sulvanite-type VCu3Te4, temperature: 900, bands: hse06, carriers: electrons, doping: 19 by perturbation theory (r2SCAN) => electronic permittivity, as AMSET was given it 10.1
InBiTl2S4 (C2/m) by r²SCAN => density 6.91 g/cm³, energy above competing phases 11 meV/atom, cohesive energy 3.17 eV/atom
IrAl4 (C2/m), start: r²SCAN by G₀W₀@r2SCAN => lifetime of electrons at 2 eV by G0W0 15.2 fs, inelastic mean free path of electrons at 2 eV by G0W0 6.2 nm, lifetime of holes at 2 eV by G0W0 7.6 fs, inelastic mean free path of holes at 2 eV by G0W0 3.1 nm, inelastic mean free path of electrons at 5 eV by G0W0 2.3 nm
B3 MgSe, temperature: 300 by Boltzmann equation in PET-MAD, on a structure that the potential relaxed and DFT didn't => share of the lattice thermal conductivity that is tunnelling between modes at 300 K by the Boltzmann equation in a learned potential 1.01 %, share of the heat-carrying phonons' scattering that is by four-phonon collisions at 300 K by the Boltzmann equation in a learned potential 15.1 %, free path beyond which half of the heat is carried at 300 K by the Boltzmann equation in a learned potential 82.0 nm, lattice thermal conductivity along a at 300 K by the Boltzmann equation in a learned potential 24.83 W/(m K), lattice thermal conductivity along b at 300 K by the Boltzmann equation in a learned potential 24.83 W/(m K), lattice thermal conductivity along c at 300 K by the Boltzmann equation in a learned potential 24.83 W/(m K)
Bi4Te5S(10-14) (R-3m) by r2SCAN+rVV10 => surface energy 0.5 J/m²
Heusler AlVFe2, temperature: 300, mass of: Al, mass: 69.7 by Boltzmann equation in PET-MAD, on a structure that the potential relaxed and DFT didn't, with Al's mass set to 69.7 => share of the lattice thermal conductivity that is tunnelling between modes at 300 K by the Boltzmann equation in a learned potential, with one element's mass changed 0.00 %, share of the heat-carrying phonons' scattering that is by four-phonon collisions at 300 K by the Boltzmann equation in a learned potential, with one element's mass changed 12.0 %, free path beyond which half of the heat is carried at 300 K by the Boltzmann equation in a learned potential, with one element's mass changed 53.2 nm, lattice thermal conductivity along a at 300 K by the Boltzmann equation in a learned potential, with one element's mass changed 58.96 W/(m K), lattice thermal conductivity along b at 300 K by the Boltzmann equation in a learned potential, with one element's mass changed 58.96 W/(m K), lattice thermal conductivity along c at 300 K by the Boltzmann equation in a learned potential, with one element's mass changed 58.96 W/(m K)
TiBeO3 (R-3c) by r2SCAN+rVV10 => bulk modulus 240 GPa
WMgYLiN4 (Pc) by r2SCAN, harmonic => lowest optical phonon at Γ (negative if imaginary) by r2SCAN 93 cm⁻¹, highest phonon at Γ without the LO shift by r2SCAN 903 cm⁻¹, lowest phonon among the waves that double the cell (negative if imaginary) by r2SCAN 41 cm⁻¹, most imaginary phonon (negative, or 0 if there is none) by r2SCAN 0 cm⁻¹, top of the phonon spectrum by r2SCAN 922 cm⁻¹, mean phonon frequency by r2SCAN 395 cm⁻¹
BeSi5C4N2(116) (P-4m2) by r²SCAN => surface energy 2.9 J/m²
Co3GeSi5 (P4/nmm) by r²SCAN => ratio of the second-greatest to the greatest of the three principal plasma energies 1, share of sunlight that a flat surface absorbs 43 %, transmittance of daylight through a film 10 nm thick 52 %, plasmonic quality −ε1/ε2 at 555 nm 0.00, reflectance at 555 nm 28 %, contrast of the reflectance between polarisations at 555 nm 1 points
ThHO (F-43m) by r²SCAN (remark: the magnetic order is undecided) => magnetic moment 0.2 μB per atom
TiK2TeO6 (Fm-3m) by r²SCAN => volume 12 Å³ per atom
SbBr4(210) (P-43m) by r2SCAN+rVV10 (remark: perhaps lowered by a distortion) => surface energy 0.0 J/m²
BiLa3Se3 (Pm-3m), temperature: 300, grain: 50 by Boltzmann equation in PET-MAD, on a structure that the potential relaxed and DFT didn't => mean width of the phonons, as a share of their frequency, at 300 K by the Boltzmann equation in a learned potential 14.53 %
CoScTe (F-43m), (100) surface, no spin by GGA-PBEsol => surface energy 1.6 J/m²
Sc5NiN4 (P63/mmc) by r²SCAN => calculated band gap 0.0 eV